Simulation summary

TiN(111) surface with a full O monolayer at bulk-continuation N sites, one in three O present as O-H, reaction O-[C6H11]* + Ru(EtCp)2 → O-Ru(EtCp)* + [C6H11]EtCp (Ru(EtCp)2 = bis(ethylcyclopentadienyl)ruthenium) at a full inhibitor layer of 3-hexyne (bound by hexyne + H* → C6H11*; 3.1 per nm²), less one molecule per cell,, 10 Pa gas pressure, 1.62 nm² cell; transition-state theory on optB88-vdW//r²SCAN+rVV10 (remark: not checked against measurements; a surface atom is drawn up, over an unknown barrier; from a constrained structure, not a true saddle; other bonds change too; the final products' energy is unknown; with estimated vibrations); log10(net TOF / s⁻¹) at 150 °C, without competing reactions: -54.1; log10(net TOF / s⁻¹) at 250 °C, without competing reactions: -44.0; log10(net TOF / s⁻¹) at 350 °C, without competing reactions: -37.0
a-SiO2 with a surface OH coverage of 4.1 per nm², reaction O-[C3H9Si]* + GaMe3 → O-GaMe2* + [C3H9Si]Me (GaMe3 = trimethylgallium) at a full inhibitor layer of (dimethylamino)trimethylsilane (bound by SiMe3(NMe2) + H* → SiC3H9* + C2H7N; 2.8 per nm²), 10 Pa gas pressure, 1.45 nm² cell; transition-state theory on ωB97M-V//r²SCAN+rVV10 (remark: not checked against measurements; one patch of a glass that a learned potential made; the slab has a lower form; with estimated vibrations); log10(net TOF / s⁻¹) at 150 °C, without competing reactions: -22.1; log10(net TOF / s⁻¹) at 250 °C, without competing reactions: -18.5; log10(net TOF / s⁻¹) at 350 °C, without competing reactions: -16.0
amorphous HfO2 with 6.7 OH per nm², reaction Hf(NO3)4 → Hf(NO3)3* + NO3* at a full inhibitor layer of aniline (bound by aniline + OH* → C6H6N* + H2O; 4.2 per nm²), 1.19 nm² cell, gas at 10 Pa; transition-state theory on r²SCAN+rVV10 (remark: not checked against measurements; a higher saddle may lie on the way; from a constrained structure, not a true saddle; one patch of a glass that a learned potential made; with estimated vibrations); log10 of the first-order pre-exponential factor for reaction of the adsorbed species in s⁻¹ at 250 °C: 10.8; common logarithm of the forward reaction rate coefficient (per second, from the adsorbed state) at 250 °C: -12.0